With PBEsol, we obtain for Ba<sub>2</sub>CoNiN<sub>2</sub> in Pmmm an average DOS within approximately ±0.4 eV of the Fermi level of 0.585 states/eV per atom and a maximum site-projected spin moment of 0.787 Bohr magnetons.
With PBEsol, we obtain for MgSc<sub>2</sub>SiN<sub>4</sub> in I-42m a hole effective mass (harmonic mean over directions) of 2.752 m0, a G<sub>H</sub> of 53.35 GPa, an E<sub>VRH</sub> of 143.7 GPa, an elastic stiffness coefficient c<sub>11</sub> of 207.3 GPa and an elastic stiffness coefficient c<sub>12</sub> of 125.1 GPa.